crystal & symmetry & system & method & result \\
\hline
orthorhombic Pb$_2$ZnS$_3$ & Immm & - & HSE06 & calculated smallest direct gap 1.682 eV; hole mass (harmonic mean over directions) 0.278 m_e \\
monoclinic AsSeBr & P2$_1$/m & - & TASK & electron effective mass 0.58 electron masses \\
hexagonal NaIF$_2$ & P6$_3$/mmc & - & LDA & formation energy -2.01 eV per atom \\
CuPt-ordered GaAs$_{0.5}$Sb$_{0.5}$ & - & (0001) biaxial strain, ε = +3% & PET-MAD-S 1.6 (machine-learned potential) & energy relative to the unstrained cell 17.11 meV/atom; mean in-plane stress, positive in tension 3.385 GPa \\
monoclinic Zn$_2$HgAsI$_3$ & Pm & - & r²SCAN+D3(BJ) & calculated band gap 1.22 eV \\
tetragonal CaFe$_2$Al$_3$ & P4/mmm & - & MACE-MPA-0 (machine-learned potential) & volume 15.7 Å³ per atom \\
tetragonal W$_3$Fe$_5$ & P4/mmm & - & optB88-vdW & volume 13.0 Å³ per atom \\
trigonal Hg$_3$Zn$_3$SeTe$_5$ & P3m1 & at 1.5 GPa & PBEsol & lowest optical phonon at the zone centre (negative if imaginary) 12.88 cm⁻¹ \\